Relaxed structures from a DFT study of an O vacancy near the interface of amorphous Al2O3 on SnO(001)

They can include metastable forms and reference structures, such as a clean host or a free molecule. Learned potentials proposed many of the starting structures, and made any amorphous part.

A periodic cell (Al50O122Sn48, charge -2), relaxed in r2SCAN+rVV10:
220
Lattice="10.7281 0 0 0 10.7281 0 0 0 28.4067" pbc="T T T"
Sn 7.024 2.048 1.739
Sn 9.851 4.809 1.713
Sn 9.622 10.164 1.733
Sn 1.72 2.119 1.769
Sn 4.441 4.712 1.782
Sn 7.052 7.438 1.757
Sn 1.727 7.516 1.916
Sn 4.235 10.079 1.941
O 0.259 0.809 2.826
O 8.48 3.427 2.767
O 5.609 0.669 2.89
O 0.436 3.496 2.937
O 5.806 6.037 2.927
O 3.112 6.116 2.888
O 8.493 6.119 2.855
O 0.453 6.182 2.947
O 5.621 8.716 2.92
O 0.259 8.855 2.871
O 2.928 0.746 3.003
O 8.28 0.756 2.973
O 5.794 3.346 2.972
O 3.121 3.422 2.994
O 8.31 8.797 2.953
O 2.942 8.784 3.166
Sn 9.729 2.127 4.037
Sn 7.168 4.731 4.05
Sn 1.745 4.766 4.123
Sn 9.722 7.462 4.097
Sn 6.991 10.12 4.103
Sn 1.531 10.198 4.146
Sn 4.387 2.062 4.152
Sn 4.405 7.37 4.159
Sn 7.144 1.89 6.512
Sn 1.816 1.977 6.524
Sn 4.601 4.616 6.544
Sn 1.735 7.331 6.517
Sn 7.123 7.259 6.545
Sn 4.327 9.976 6.513
Sn 9.709 10.007 6.516
Sn 9.867 4.543 6.588
O 5.691 0.585 7.587
O 0.329 0.658 7.596
O 3.18 5.987 7.577
O 5.678 8.618 7.614
O 0.317 8.691 7.639
O 8.344 0.531 7.748
O 3.02 0.612 7.726
O 0.675 3.335 7.748
O 3.33 3.294 7.676
O 6.02 3.262 7.746
O 8.511 5.909 7.682
O 0.487 6.004 7.713
O 8.372 8.585 7.721
O 2.995 8.665 7.744
O 5.856 5.935 7.791
Sn 9.737 2.065 8.729
Sn 4.483 1.9 8.848
Sn 1.921 4.675 8.842
Sn 4.412 7.315 8.832
Sn 9.819 7.307 8.834
Sn 7.008 9.937 8.836
Sn 1.631 10.037 8.825
Sn 7.207 4.637 8.925
Sn 1.902 1.78 11.17
Sn 4.746 4.434 11.219
Sn 10.081 4.377 11.184
Sn 7.196 7.118 11.215
Sn 1.96 7.16 11.184
Sn 4.454 9.819 11.238
Sn 9.826 9.908 11.156
Sn 7.269 1.729 11.251
O 0.438 0.487 12.262
O 3.386 3.114 12.329
O 8.729 3.077 12.349
O 3.366 5.795 12.296
O 8.726 5.75 12.303
O 0.394 8.528 12.314
O 5.807 0.403 12.388
O 0.694 5.838 12.419
O 5.8 8.461 12.365
O 8.485 0.373 12.497
O 3.113 0.456 12.456
O 0.692 3.133 12.452
O 6.046 3.083 12.492
O 6.045 5.77 12.485
O 8.457 8.394 12.494
O 3.106 8.477 12.523
Sn 9.94 7.125 13.282
Sn 2.079 4.433 13.471
Sn 1.751 9.868 13.547
Sn 4.569 1.76 13.575
Sn 9.971 1.772 13.562
Sn 7.395 4.418 13.567
Sn 4.566 7.117 13.591
Sn 7.123 9.787 13.569
O 10.504 4.544 15.591
Al 10.412 6.516 15.816
O 1.517 6.254 16.042
O 3.099 8.792 16.434
Al 1.401 4.519 16.462
O 0.11 8.191 16.65
O 8.961 6.05 16.891
Al 1.881 7.712 16.923
O 2.604 3.488 17.055
Al 9.555 4.376 17.062
O 8.895 0.048 17.312
O 0.58 1.59 17.33
O 8.651 2.971 17.577
Al 9.883 9.291 17.615
Al 3.88 9.784 17.581
O 5.815 4.034 17.674
Al 2.201 2.002 17.814
O 3.405 0.701 17.909
Al 9.708 1.522 17.879
O 0.3 4.692 18.028
O 8.324 8.536 17.958
O 5.665 9.405 17.98
Al 7.345 10.21 18.169
Al 6.978 2.977 18.366
Al 8.376 6.837 18.352
O 4.389 6.675 18.492
O 1.741 7.1 18.639
O 6.716 1.234 18.697
O 6.779 6.633 18.913
Al 5.747 5.143 19.015
Al 5.55 7.899 18.969
O 3.079 9.308 19.113
O 10.716 9.428 19.198
Al 0.506 5.899 19.331
O 9.59 1.238 19.605
O 9.468 6.183 19.572
O 2.208 1.936 19.685
Al 3.238 6.155 19.682
Al 3.024 0.271 19.815
O 7.095 4.075 19.803
Al 1.585 8.571 19.916
O 7.684 10.111 19.961
O 1.895 5.008 20.182
O 4.572 5.138 20.431
Al 9.545 10.081 20.44
Al 6.433 0.778 20.462
O 4.569 0.577 20.656
O 5.685 8.391 20.701
Al 2.099 3.304 20.803
O 0.548 7.273 20.769
O 2.997 7.347 21.031
Al 9.988 2.022 21.08
O 1.886 9.99 21.083
Al 9.421 6.681 21.346
O 8.945 8.468 21.302
O 6.243 2.294 21.422
Al 7.231 9.001 21.528
O 0.577 3.057 21.598
Al 7.247 3.881 21.57
O 10.062 0.397 21.836
O 8.85 3.147 21.827
O 3.562 3.163 21.802
O 7.865 5.804 21.889
Al 4.457 7.921 21.909
Al 4.622 1.786 21.971
Al 1.482 6.428 22.073
O 6.862 10.678 22.099
Al 4.339 4.839 22.222
O 10.577 5.584 22.346
O 4.985 6.489 22.728
Al 2.089 9.477 22.743
Al 10.108 3.903 22.93
O 2.626 5.282 22.896
O 6.013 4.318 23.007
O 3.851 9.212 22.964
Al 6.728 6.337 23.14
O 6.906 8.231 23.091
O 1.484 7.842 23.231
Al 7.378 0.592 23.621
Al 10.498 0.562 23.558
O 4.378 1.071 23.56
O 1.364 10.608 23.845
O 10.488 2.288 23.923
O 7.282 2.256 24.115
O 8.941 10.661 24.126
O 9.104 4.39 24.337
Al 4.649 9.96 24.38
O 3.99 3.661 24.647
Al 2.649 4.817 24.632
Al 5.854 3.339 24.675
O 7.138 6.611 24.844
O 6.401 10.382 24.82
Al 1.434 7.442 24.947
Al 6.917 8.424 24.901
Al 3.727 1.808 25.109
O 1.059 4.289 25.184
O 5.119 8.381 25.244
Al 8.378 2.964 25.426
O 2.873 6.427 25.412
O 10.651 6.711 25.448
Al 0.48 2.532 25.573
O 2.085 1.827 25.703
Al 10.069 5.018 25.701
O 3.598 10.611 25.657
O 1.433 8.898 25.828
Al 1.685 10.712 25.842
O 5.293 2.023 25.888
O 6.975 4.007 25.894
Al 9.086 10.575 25.921
O 10.683 0.573 25.953
O 8.447 8.842 26.014
Al 4.299 7.204 26.313
Al 6.313 0.727 26.439
O 8.017 1.174 26.405
O 9.844 3.308 26.443
Al 7.048 5.69 26.35
Al 9.568 7.535 26.668
O 8.757 5.954 26.844
O 5.521 6.193 26.966
O 3.416 8.235 27.452
Al 3.873 9.993 27.477
Al 1.582 8.672 27.649
O 5.537 10.461 27.575
O 2.106 10.402 27.696
O 10.644 8.157 27.86

A periodic cell (Al50O122Sn48, charge -1, net moment 1 μB), relaxed in r2SCAN+rVV10:
220
Lattice="10.7281 0 0 0 10.7281 0 0 0 28.4067" pbc="T T T"
Sn 7.079 2.001 1.721
Sn 4.478 4.653 1.75
Sn 9.899 4.747 1.689
Sn 7.084 7.406 1.72
Sn 9.668 10.113 1.716
Sn 1.767 2.043 1.759
Sn 1.762 7.445 1.892
Sn 4.273 10.022 1.92
O 0.31 0.738 2.835
O 8.532 3.388 2.776
O 8.527 6.079 2.812
O 5.657 0.625 2.867
O 0.483 3.425 2.928
O 3.147 6.039 2.877
O 5.84 5.994 2.887
O 0.489 6.113 2.944
O 5.661 8.673 2.92
O 0.291 8.787 2.866
O 8.346 8.758 2.938
O 2.976 0.681 3.025
O 8.328 0.72 2.974
O 5.844 3.303 2.957
O 3.169 3.353 2.981
O 2.976 8.707 3.158
Sn 9.78 2.07 4.025
Sn 7.208 4.696 4.008
Sn 4.441 2.01 4.119
Sn 1.791 4.702 4.098
Sn 4.447 7.305 4.127
Sn 9.749 7.405 4.057
Sn 1.575 10.12 4.134
Sn 7.03 10.074 4.078
Sn 1.814 1.928 6.529
Sn 7.122 1.86 6.488
Sn 4.595 4.58 6.539
Sn 1.764 7.292 6.524
Sn 7.139 7.263 6.538
Sn 4.338 9.923 6.523
Sn 9.73 9.993 6.518
Sn 9.882 4.553 6.579
O 5.707 0.546 7.573
O 0.342 0.622 7.618
O 3.2 5.937 7.597
O 5.703 8.588 7.64
O 0.344 8.656 7.628
O 3.032 0.561 7.726
O 8.364 0.571 7.73
O 3.3 3.247 7.678
O 5.986 3.214 7.736
O 0.637 3.291 7.727
O 5.886 5.896 7.75
O 0.509 5.965 7.715
O 8.544 5.954 7.66
O 8.397 8.619 7.726
O 3.024 8.61 7.761
Sn 4.49 1.867 8.837
Sn 9.768 2.021 8.763
Sn 1.916 4.624 8.83
Sn 4.451 7.256 8.831
Sn 9.838 7.299 8.827
Sn 7.033 9.94 8.826
Sn 1.654 9.989 8.828
Sn 7.265 4.579 8.861
Sn 1.86 1.78 11.207
Sn 4.725 4.439 11.247
Sn 10.052 4.418 11.221
Sn 7.182 7.14 11.244
Sn 1.951 7.174 11.233
Sn 9.786 9.927 11.205
Sn 7.217 1.759 11.296
Sn 4.421 9.816 11.297
O 0.396 0.5 12.303
O 3.349 3.103 12.329
O 3.351 5.797 12.322
O 8.705 5.795 12.323
O 0.392 8.536 12.32
O 5.765 0.418 12.412
O 8.691 3.116 12.361
O 0.672 5.848 12.428
O 5.79 8.472 12.405
O 3.071 0.448 12.477
O 8.44 0.413 12.516
O 0.654 3.147 12.461
O 6.005 3.098 12.545
O 6.031 5.779 12.481
O 8.46 8.443 12.509
O 3.095 8.475 12.578
Sn 9.928 7.153 13.312
Sn 2.056 4.434 13.494
Sn 4.523 1.772 13.61
Sn 9.933 1.807 13.592
Sn 7.369 4.446 13.598
Sn 4.554 7.114 13.634
Sn 7.1 9.812 13.603
Sn 1.72 9.876 13.593
O 10.5 4.555 15.592
Al 10.413 6.522 15.84
O 1.519 6.256 16.04
O 3.098 8.796 16.414
Al 1.39 4.526 16.491
O 0.111 8.194 16.648
O 8.954 6.055 16.891
Al 1.887 7.714 16.929
O 2.603 3.488 17.041
Al 9.544 4.379 17.065
O 8.892 0.048 17.299
O 0.572 1.607 17.309
O 8.642 2.971 17.563
Al 9.878 9.292 17.616
Al 3.875 9.787 17.572
O 5.813 4.037 17.661
Al 2.195 2.004 17.805
O 3.399 0.703 17.892
Al 9.702 1.523 17.868
O 0.292 4.699 18.028
O 8.319 8.537 17.952
O 5.659 9.405 17.97
Al 7.339 10.212 18.165
Al 6.971 2.976 18.359
Al 8.367 6.841 18.356
O 4.377 6.68 18.482
O 1.733 7.101 18.635
O 6.71 1.233 18.688
O 6.768 6.634 18.907
Al 5.742 5.141 19.008
Al 5.541 7.901 18.963
O 3.065 9.311 19.097
O 10.711 9.43 19.195
Al 0.499 5.905 19.339
O 9.585 1.242 19.592
O 9.459 6.182 19.572
O 2.201 1.937 19.673
Al 3.234 6.155 19.678
Al 3.016 0.273 19.809
O 7.09 4.075 19.794
Al 1.581 8.572 19.915
O 7.679 10.113 19.955
O 1.89 5.007 20.176
O 4.569 5.141 20.425
Al 9.537 10.079 20.436
Al 6.427 0.779 20.456
O 4.562 0.578 20.647
O 5.679 8.392 20.696
Al 2.093 3.304 20.797
O 0.541 7.274 20.765
O 2.99 7.35 21.024
Al 9.98 2.026 21.068
O 1.884 9.993 21.077
Al 9.412 6.68 21.347
O 8.937 8.468 21.297
O 6.239 2.294 21.416
Al 7.223 9.001 21.524
O 0.571 3.056 21.592
Al 7.242 3.883 21.564
O 10.054 0.4 21.824
O 8.843 3.148 21.823
O 3.557 3.163 21.796
O 7.858 5.803 21.885
Al 4.451 7.919 21.903
Al 4.617 1.787 21.963
Al 1.475 6.428 22.07
O 6.855 10.677 22.095
Al 4.334 4.838 22.216
O 10.571 5.585 22.343
O 4.978 6.489 22.725
Al 2.085 9.48 22.738
Al 10.102 3.903 22.925
O 2.619 5.283 22.89
O 6.008 4.319 23.003
O 3.847 9.211 22.958
Al 6.722 6.336 23.137
O 6.9 8.231 23.089
O 1.479 7.845 23.225
Al 10.493 0.568 23.541
Al 7.376 0.596 23.613
O 4.375 1.069 23.553
O 1.356 10.61 23.84
O 10.484 2.289 23.921
O 7.28 2.257 24.115
O 8.94 10.666 24.12
O 9.102 4.392 24.336
Al 4.651 9.963 24.364
O 3.986 3.663 24.641
Al 2.644 4.817 24.625
Al 5.853 3.342 24.67
O 7.135 6.613 24.842
O 6.401 10.385 24.818
Al 1.432 7.441 24.937
Al 6.918 8.425 24.897
Al 3.723 1.816 25.096
O 1.058 4.29 25.186
O 5.12 8.387 25.246
Al 8.375 2.968 25.423
O 2.873 6.428 25.405
O 10.653 6.712 25.45
Al 0.476 2.532 25.571
O 3.592 10.605 25.642
O 2.084 1.827 25.698
Al 10.07 5.018 25.697
O 1.422 8.901 25.819
Al 1.676 10.716 25.825
O 5.287 2.024 25.882
O 6.971 4.009 25.894
Al 9.084 10.581 25.913
O 10.681 0.577 25.966
O 8.453 8.846 26.017
Al 7.048 5.693 26.347
Al 4.302 7.198 26.302
Al 6.309 0.729 26.427
O 8.012 1.174 26.409
O 9.841 3.31 26.444
Al 9.574 7.537 26.668
O 8.756 5.958 26.851
O 5.525 6.2 26.977
O 3.412 8.23 27.442
Al 3.872 9.987 27.43
Al 1.585 8.671 27.623
O 5.524 10.479 27.58
O 2.112 10.397 27.693
O 10.657 8.142 27.873

A periodic cell (Al50O122Sn48), relaxed in r2SCAN+rVV10:
220
Lattice="10.7281 0 0 0 10.7281 0 0 0 28.4067" pbc="T T T"
Sn 9.958 4.712 1.65
Sn 1.821 1.99 1.737
Sn 7.135 1.969 1.689
Sn 4.524 4.61 1.707
Sn 7.118 7.391 1.672
Sn 9.713 10.084 1.682
Sn 1.802 7.396 1.861
Sn 4.31 9.982 1.894
O 5.705 0.594 2.833
O 0.36 0.694 2.821
O 8.594 3.369 2.756
O 5.883 5.965 2.838
O 8.57 6.059 2.757
O 0.324 8.747 2.845
O 5.903 3.274 2.936
O 0.54 3.38 2.908
O 3.192 5.983 2.852
O 0.531 6.069 2.933
O 5.699 8.643 2.91
O 8.381 8.738 2.908
O 3.024 0.635 3.038
O 8.374 0.704 2.967
O 3.227 3.306 2.959
O 3.008 8.649 3.148
Sn 9.833 2.039 3.993
Sn 7.261 4.678 3.953
Sn 9.781 7.372 4.004
Sn 7.071 10.047 4.043
Sn 4.501 1.974 4.08
Sn 1.847 4.659 4.064
Sn 4.492 7.257 4.085
Sn 1.616 10.068 4.106
Sn 1.809 1.906 6.537
Sn 7.118 1.862 6.481
Sn 4.592 4.563 6.53
Sn 1.784 7.274 6.523
Sn 7.154 7.276 6.528
Sn 4.348 9.9 6.53
Sn 9.743 9.994 6.524
Sn 9.885 4.558 6.57
O 5.718 0.532 7.564
O 0.348 0.609 7.636
O 3.216 5.911 7.605
O 8.568 5.988 7.645
O 0.363 8.642 7.617
O 3.039 0.534 7.726
O 8.376 0.6 7.722
O 3.277 3.223 7.677
O 5.961 3.196 7.734
O 0.61 3.274 7.718
O 0.528 5.949 7.713
O 5.907 5.884 7.716
O 5.721 8.58 7.653
O 8.415 8.647 7.731
O 3.044 8.581 7.769
Sn 4.495 1.854 8.827
Sn 9.78 2.005 8.776
Sn 1.914 4.605 8.817
Sn 7.297 4.558 8.82
Sn 4.479 7.225 8.823
Sn 9.854 7.298 8.817
Sn 7.046 9.948 8.818
Sn 1.671 9.962 8.825
Sn 1.808 1.802 11.263
Sn 4.689 4.47 11.291
Sn 10.007 4.469 11.265
Sn 1.924 7.214 11.287
Sn 7.15 7.19 11.292
Sn 9.735 9.966 11.27
Sn 7.158 1.807 11.358
Sn 4.375 9.843 11.371
O 3.303 3.118 12.347
O 8.674 5.855 12.346
O 0.368 8.566 12.339
O 0.342 0.534 12.361
O 8.642 3.171 12.394
O 3.325 5.824 12.35
O 0.64 5.881 12.447
O 3.016 0.466 12.521
O 5.711 0.457 12.46
O 0.605 3.182 12.483
O 6.005 5.813 12.496
O 5.759 8.507 12.457
O 8.384 0.466 12.554
O 5.954 3.139 12.603
O 3.063 8.498 12.645
O 8.438 8.503 12.553
Sn 9.902 7.195 13.352
Sn 2.018 4.462 13.526
Sn 9.886 1.861 13.642
Sn 7.331 4.497 13.642
Sn 4.467 1.811 13.665
Sn 4.523 7.135 13.689
Sn 1.674 9.902 13.657
Sn 7.06 9.857 13.658
O 10.492 4.579 15.601
Al 10.41 6.542 15.871
O 1.517 6.274 16.047
O 3.092 8.817 16.397
Al 1.376 4.548 16.522
O 0.109 8.214 16.651
O 8.944 6.074 16.898
Al 1.889 7.734 16.94
O 2.599 3.504 17.031
Al 9.531 4.398 17.077
O 8.885 0.063 17.292
O 0.561 1.636 17.294
O 8.631 2.985 17.555
Al 9.87 9.309 17.622
Al 3.868 9.805 17.567
O 5.809 4.055 17.653
Al 2.187 2.021 17.802
O 3.391 0.722 17.879
Al 9.694 1.539 17.864
O 0.28 4.721 18.037
O 8.31 8.554 17.95
O 5.649 9.42 17.964
Al 7.33 10.229 18.165
Al 6.96 2.99 18.358
Al 8.355 6.86 18.366
O 4.36 6.702 18.475
O 1.721 7.118 18.638
O 6.701 1.248 18.683
O 6.754 6.651 18.904
Al 5.734 5.155 19.006
Al 5.528 7.918 18.962
O 3.047 9.331 19.085
O 10.702 9.447 19.197
Al 0.489 5.926 19.353
O 9.578 1.262 19.586
O 9.448 6.2 19.576
O 2.192 1.955 19.666
Al 3.226 6.172 19.679
Al 3.006 0.29 19.807
O 7.082 4.091 19.79
Al 1.572 8.589 19.918
O 7.671 10.13 19.954
O 1.883 5.025 20.177
O 4.563 5.161 20.422
Al 9.526 10.095 20.437
Al 6.419 0.795 20.454
O 4.554 0.595 20.641
O 5.669 8.41 20.694
Al 2.085 3.32 20.797
O 0.532 7.292 20.768
O 2.981 7.37 21.021
Al 9.971 2.047 21.062
O 1.879 10.012 21.076
O 8.928 8.486 21.298
O 6.232 2.311 21.413
Al 9.401 6.699 21.353
Al 7.213 9.018 21.525
O 0.563 3.072 21.592
Al 7.234 3.901 21.561
O 10.044 0.421 21.819
O 3.55 3.181 21.793
O 8.835 3.166 21.822
O 7.848 5.821 21.886
Al 4.443 7.935 21.901
Al 4.611 1.804 21.958
Al 1.468 6.445 22.07
O 6.845 10.694 22.095
Al 4.327 4.855 22.215
O 10.563 5.603 22.344
O 4.97 6.506 22.726
Al 2.079 9.499 22.736
Al 10.093 3.921 22.924
O 2.611 5.301 22.889
O 6.001 4.335 23.003
O 3.84 9.227 22.957
Al 6.713 6.354 23.138
O 6.892 8.249 23.09
O 1.472 7.864 23.222
Al 10.485 0.589 23.531
O 4.372 1.087 23.549
Al 7.372 0.617 23.61
O 1.346 10.63 23.839
O 10.475 2.307 23.925
O 7.276 2.275 24.119
O 8.936 10.687 24.12
O 9.097 4.412 24.34
Al 4.65 9.984 24.352
O 3.981 3.682 24.639
Al 2.638 4.834 24.622
Al 5.848 3.361 24.668
O 7.129 6.632 24.845
O 6.398 10.404 24.819
Al 1.428 7.456 24.931
Al 6.917 8.444 24.898
Al 3.717 1.839 25.088
O 1.054 4.307 25.191
O 5.118 8.41 25.253
Al 8.371 2.99 25.422
O 2.87 6.446 25.403
O 10.652 6.73 25.459
Al 0.47 2.55 25.572
O 3.584 10.617 25.63
O 2.079 1.843 25.697
Al 10.07 5.035 25.699
Al 1.667 0.009 25.811
O 1.409 8.92 25.811
O 5.278 2.042 25.881
O 6.965 4.028 25.898
Al 9.079 10.604 25.91
O 10.675 0.596 25.978
O 8.455 8.866 26.026
Al 7.046 5.712 26.348
Al 4.301 7.21 26.295
Al 6.302 0.747 26.422
O 8.006 1.19 26.417
O 9.836 3.329 26.449
Al 9.575 7.556 26.674
O 8.752 5.979 26.863
O 5.525 6.222 26.99
O 3.406 8.242 27.434
Al 3.868 9.998 27.391
Al 1.585 8.688 27.601
O 5.509 10.512 27.588
O 2.116 10.408 27.694
O 10.665 8.148 27.891

A periodic cell (Al50O122Sn48, charge +1, net moment 1 μB), relaxed in r2SCAN+rVV10:
220
Lattice="10.7281 0 0 0 10.7281 0 0 0 28.4067" pbc="T T T"
Sn 9.929 4.694 1.627
Sn 7.1 1.944 1.664
Sn 1.783 1.974 1.72
Sn 4.495 4.596 1.686
Sn 7.129 7.374 1.657
Sn 9.72 10.063 1.665
Sn 1.818 7.384 1.851
Sn 4.315 9.956 1.879
O 8.546 3.351 2.733
O 0.341 0.682 2.829
O 5.875 5.945 2.801
O 8.567 6.041 2.772
O 0.344 8.736 2.846
O 5.688 0.573 2.851
O 8.35 0.684 2.946
O 5.851 3.251 2.918
O 0.492 3.373 2.908
O 3.19 5.963 2.877
O 0.529 6.058 2.912
O 5.729 8.625 2.914
O 8.407 8.719 2.921
O 3.008 0.627 3.019
O 3.178 3.295 2.963
O 3.028 8.632 3.167
Sn 7.228 4.651 3.929
Sn 9.791 2.024 3.975
Sn 1.823 4.649 4.035
Sn 9.795 7.357 3.981
Sn 7.072 10.027 4.027
Sn 4.467 1.955 4.056
Sn 4.508 7.239 4.077
Sn 1.619 10.06 4.096
Sn 7.015 1.779 6.459
Sn 1.75 1.905 6.532
Sn 4.547 4.561 6.529
Sn 9.995 4.7 6.459
Sn 7.164 7.238 6.527
Sn 1.846 7.324 6.516
Sn 4.347 9.88 6.527
Sn 9.759 9.97 6.527
O 5.689 0.5 7.595
O 3.226 5.922 7.639
O 0.555 5.98 7.639
O 5.75 8.552 7.645
O 0.402 8.653 7.638
O 3.016 0.535 7.7
O 0.331 0.614 7.689
O 8.36 0.586 7.706
O 3.176 3.227 7.674
O 5.9 3.172 7.723
O 0.448 3.308 7.699
O 5.916 5.861 7.731
O 8.599 5.876 7.66
O 8.447 8.592 7.732
O 3.082 8.591 7.804
Sn 4.43 1.848 8.829
Sn 9.772 1.94 8.8
Sn 7.225 4.541 8.829
Sn 1.871 4.607 8.811
Sn 9.868 7.285 8.819
Sn 7.057 9.907 8.825
Sn 4.497 7.225 8.851
Sn 1.696 9.958 8.857
Sn 1.758 1.812 11.288
Sn 4.67 4.467 11.315
Sn 9.968 4.46 11.288
Sn 1.924 7.221 11.293
Sn 7.151 7.163 11.317
Sn 9.72 9.957 11.305
Sn 7.113 1.786 11.39
Sn 4.37 9.844 11.386
O 3.256 3.126 12.324
O 3.324 5.835 12.348
O 0.374 8.57 12.345
O 0.304 0.542 12.39
O 8.59 3.148 12.4
O 8.667 5.838 12.384
O 0.635 5.888 12.433
O 5.773 8.484 12.447
O 5.675 0.439 12.514
O 2.978 0.477 12.498
O 0.557 3.188 12.515
O 5.999 5.791 12.512
O 8.451 8.49 12.534
O 8.35 0.441 12.562
O 5.902 3.126 12.623
O 3.073 8.512 12.643
Sn 9.909 7.188 13.368
Sn 1.991 4.476 13.54
Sn 4.411 1.816 13.684
Sn 9.848 1.863 13.677
Sn 7.302 4.475 13.678
Sn 4.516 7.135 13.704
Sn 7.049 9.831 13.679
Sn 1.67 9.905 13.676
O 10.489 4.588 15.605
Al 10.411 6.552 15.896
O 1.517 6.28 16.052
O 3.088 8.825 16.381
Al 1.365 4.56 16.55
O 0.107 8.225 16.648
O 8.936 6.083 16.898
Al 1.892 7.743 16.949
O 2.593 3.504 17.011
Al 9.519 4.404 17.082
O 8.876 0.069 17.283
O 0.549 1.652 17.276
O 8.618 2.99 17.544
O 5.801 4.063 17.644
Al 9.861 9.315 17.623
Al 3.859 9.814 17.561
Al 2.177 2.026 17.793
O 3.382 0.73 17.864
Al 9.684 1.546 17.858
O 8.301 8.56 17.945
O 0.268 4.731 18.043
O 5.639 9.426 17.958
Al 7.32 10.237 18.165
Al 6.949 2.996 18.354
Al 8.343 6.868 18.369
O 4.341 6.716 18.467
O 1.706 7.126 18.639
O 6.691 1.254 18.677
O 6.739 6.657 18.895
Al 5.725 5.16 19.002
Al 5.516 7.925 18.96
O 3.026 9.342 19.072
O 10.691 9.456 19.196
Al 0.477 5.938 19.364
O 9.566 1.273 19.578
O 9.436 6.207 19.577
O 2.181 1.964 19.656
Al 3.217 6.181 19.68
Al 2.994 0.299 19.803
O 7.073 4.098 19.784
Al 1.56 8.599 19.919
O 7.66 10.139 19.952
O 1.874 5.032 20.174
O 4.555 5.172 20.418
Al 9.513 10.102 20.436
Al 6.408 0.803 20.45
O 4.543 0.604 20.635
O 5.659 8.418 20.691
Al 2.074 3.326 20.793
O 0.52 7.301 20.768
O 2.969 7.381 21.018
Al 9.957 2.059 21.054
O 1.871 10.023 21.073
O 8.915 8.495 21.298
O 6.223 2.32 21.408
Al 9.387 6.708 21.355
Al 7.201 9.026 21.525
O 0.551 3.08 21.588
Al 7.223 3.911 21.558
O 10.03 0.433 21.812
O 3.539 3.19 21.788
O 8.823 3.176 21.821
O 7.835 5.83 21.885
Al 4.432 7.943 21.898
Al 4.601 1.815 21.952
Al 1.457 6.455 22.071
O 6.833 10.703 22.094
Al 4.316 4.864 22.213
O 10.552 5.613 22.344
O 4.958 6.515 22.726
Al 2.069 9.511 22.734
Al 10.081 3.931 22.921
O 2.6 5.311 22.888
O 5.992 4.344 23.002
O 3.83 9.236 22.954
Al 6.701 6.363 23.139
O 6.879 8.26 23.092
O 1.462 7.876 23.221
Al 10.473 0.604 23.52
O 4.365 1.098 23.545
Al 7.363 0.63 23.606
O 1.331 10.642 23.836
O 10.464 2.319 23.927
O 7.268 2.286 24.123
O 8.928 10.701 24.12
O 9.089 4.425 24.342
Al 4.645 9.998 24.339
O 3.972 3.695 24.637
Al 2.629 4.845 24.619
Al 5.841 3.373 24.666
O 7.116 6.644 24.848
O 6.392 10.416 24.82
Al 1.422 7.467 24.927
Al 6.91 8.456 24.898
Al 3.708 1.856 25.079
O 1.047 4.319 25.196
O 5.111 8.427 25.262
Al 8.363 3.006 25.421
O 2.865 6.457 25.403
O 10.649 6.742 25.468
Al 0.461 2.562 25.572
O 3.57 10.624 25.616
O 2.071 1.854 25.693
Al 10.066 5.046 25.697
Al 1.653 0.025 25.794
O 1.394 8.935 25.807
O 5.265 2.052 25.88
O 6.954 4.041 25.901
Al 9.07 10.62 25.907
O 10.667 0.609 25.991
O 8.453 8.879 26.034
Al 7.04 5.725 26.35
Al 4.297 7.215 26.294
Al 6.29 0.758 26.419
O 7.994 1.198 26.428
O 9.827 3.342 26.453
Al 9.574 7.569 26.678
O 8.745 5.995 26.873
O 5.524 6.241 27.01
O 3.395 8.25 27.432
Al 3.86 10.003 27.352
Al 1.58 8.706 27.585
O 5.488 10.535 27.597
O 2.118 10.42 27.697
O 10.671 8.149 27.909
